When Re substituting for W (ReW) in tungstenite (tungsten disulfide) (P6<sub>3</sub>/mmc, no. 194) is calculated with r2SCAN+rVV10 (remark: this charge state isn't settled), the minimum Re–S interatomic distance in charge state 0 is 2.37 Å and the off-centre displacement of the Re atom at charge 0 is 0.13 Å.